[PBEsol on r2SCAN geometries] Si at an Ru site in a-Ru50Zr50, site-averaged (remark: the same calculation in r2SCAN missed its lab check; a learned potential made the glass; sites were chosen for an easy hop of the host's atom): relative activation energy for vacancy hopping vs Ru (barrier difference less binding) = 0.44 eV
[DFT-r2SCAN] Bi at an Ru site in a-Ru70Ta30, site-averaged (remark: this method missed its lab check; a learned potential made the glass; only 1 site gave a value; sites were chosen for an easy hop of the host's atom): relative activation energy for vacancy hopping vs Ru (barrier difference less binding) = -1.13 eV
[DFT-r2SCAN] Ga on Ru's site in amorphous Ru70Ta30, mean over sites (remark: this method missed its lab check; a learned potential made the glass; sites were chosen for an easy hop of the host's atom): relative activation energy for vacancy hopping vs Ru (barrier difference less binding) = -0.51 eV
[DFT-r2SCAN] Ga at an Ru site in a-Ru72B28, site-averaged (remark: this method missed its lab check; a learned potential made the glass; some hops end in hardly any well; some hops differ from the host atom's; only 2 sites gave a value; sites were chosen for an easy hop of the host's atom): relative activation energy for vacancy hopping vs Ru (barrier difference less binding) = -0.80 eV
[PBEsol on r2SCAN geometries] Hf at an Ru site in a-Ru80P20, site-averaged (remark: the same calculation in r2SCAN missed its lab check; a learned potential made the glass; other atoms move most in some hops; some hops end in hardly any well; sites were chosen for an easy hop of the host's atom): relative activation energy for vacancy hopping vs Ru (barrier difference less binding) = -0.98 eV
[DFT-r2SCAN] Be on Ru's site in amorphous Ru70Ta30, mean over sites (remark: this method missed its lab check; a learned potential made the glass; some hops differ from the host atom's; sites were chosen for an easy hop of the host's atom): relative activation energy for vacancy hopping vs Ru (barrier difference less binding) = -0.08 eV
[DFT-r2SCAN] Be at an Ru site in a-Ru80P20, site-averaged (remark: this method missed its lab check; a learned potential made the glass; some hops end in hardly any well; sites were chosen for an easy hop of the host's atom): relative activation energy for vacancy hopping vs Ru (barrier difference less binding) = -0.54 eV